Within r²SCAN-D4//ωB97X-D3(BJ), the gas-phase dissociative ionization e⁻ + CH2(SiMe3)2 → CH2SiMe3⁺ (rearranged) + SiMe3 + 2 e⁻ (parent molecule: bis(trimethylsilyl)methane) (remark: not checked against measurements) is found to have a thermochemical threshold energy at 0 K of 10.17 eV.